First-principles data

- AlGaN2 (0001) with a ScSb overlayer: r2SCAN with HSE06 band edges (remark: this method failed its lab check) n-type Schottky barrier 2.37 eV, p-type Schottky barrier 1.82 eV
- InP (110) with a MgLa overlayer: r2SCAN interface energy E_int -2.27 J m⁻²
- ZnO (0001) with a V3Pd overlayer: r2SCAN interface energy E_int -0.92 J m⁻²
- LaMg3 (100) (Fm-3m)/YSi2 (10-11) (P6/mmm) interface: r2SCAN+rVV10 ideal work of separation 1.97 J m⁻², shortest nearest-neighbour distance across the interface 2.70 Å, ΔΦ (LaMg3 relative to YSi2) -0.91 eV
- Cmc21 Si2N2O(010) on P63/mmc Co(10-11): r2SCAN+rVV10 (remark: this method missed its lab check) bulk static dielectric constant of the film material along the film normal 6.12, bulk high-frequency dielectric constant of the film material along the film normal 3.27
- RbSmSe2 (10-14) (R-3m)/RbTmS2 (10-11) (R-3m): r2SCAN+rVV10 with HSE06 band edges (remark: 4f levels left out) ΔEv (RbSmSe2 relative to RbTmS2) 0.52 eV, ΔEc (RbSmSe2 relative to RbTmS2) -0.15 eV
- ScNiGa2 on AlN(000-1): r2SCAN with HSE06 band edges (remark: this method failed its lab check) n-type Schottky barrier 2.61 eV, p-type Schottky barrier 3.00 eV
- LaSe (100) (Fm-3m)/AlAs (110) (F-43m) interface: r2SCAN+rVV10 (remark: this method failed a lab check: work of separation) ideal work of separation 0.91 J m⁻²
- Al0.125In0.875P/In0.4375Ga0.5625As0.9375P0.0625 interface on Al0.125In0.875P(001): HSE06+SOC ΔEc (In0.4375Ga0.5625As0.9375P0.0625 relative to Al0.125In0.875P) -0.400 eV, ΔEv (Al0.125In0.875P relative to In0.4375Ga0.5625As0.9375P0.0625) -0.483 eV, calculated band gap of Al0.125In0.875P 1.667 eV, calculated band gap of In0.4375Ga0.5625As0.9375P0.0625 0.784 eV
- 6H-SiC (0001) with a NbRh overlayer: r2SCAN with HSE06 band edges (remark: this method failed its lab check) n-type Schottky barrier 0.96 eV, p-type Schottky barrier 1.95 eV
- crystalline Ru3Ni deposited on a-HfO2, with 2 interfacial O atoms per nm²: r2SCAN (remark: a learned potential made the glass) vacuum work function of the separated metal slab 5.471 eV, W_sep (unrelaxed) 1.725 J m⁻²
- CaSi on CdSe(000-1): r2SCAN interface energy E_int -2.06 J m⁻²
- F-43m CuI(110) on P-4m2 AlInAs2(100) [zincblende (110)]: r2SCAN+rVV10 (remark: not checked against measurements) ΔEv (CuI relative to AlInAs2) 0.29 eV, ΔEc (CuI relative to AlInAs2) 0.69 eV
- BeO (10-10) (P63mc) with a Nb3Ge (100) (Pm-3n) overlayer: r2SCAN+rVV10 with HSE06 band edges (remark: this method failed a lab check: a barrier's change between two metals on one substrate) n-type Schottky barrier 4.84 eV, p-type Schottky barrier 4.76 eV
- GaP (001) with a ScRh3 overlayer: r2SCAN with HSE06 band edges (remark: this method failed its lab check) n-type Schottky barrier 0.98 eV, p-type Schottky barrier 1.25 eV
- IrO2 (110) (P42/mnm)/InGaSb2 (001) (P-4m2) [zincblende (100)] interface: r2SCAN+rVV10 (remark: this method failed a lab check: work of separation) ideal work of separation 1.95 J m⁻²